Calculated properties

film of Nb on Ge (110) / DFT (r2SCAN) / interface energy: 0.385 J m-2